Computed values

monoclinic Br4CsSTa (C2, No. 5) by r²SCAN => harmonic average of the effective mass of holes over crystal directions 1.527 m₀
monoclinic AtBrMg (C2/m, No. 12), isolated sheet, 2 layers by LDA (VWN) (remark: doubtful) => harmonic average of the effective mass of holes over crystal directions 0.408 m₀